Simulation summary

At the rev-vdW-DF2 level, Pt(CH₂CHCH₂) adsorbed on the Pt (111) facet shows a shortest bond from adsorbate Pt to surface Pt of 2.58 Å, a shortest bond from adsorbate C to surface Pt of 2.10 Å, a longest C-H bond length within the adsorbate of 1.10 Å, a longest Pt-C bond length within the adsorbate of 2.18 Å and a longest C-C bond length within the adsorbate of 1.48 Å.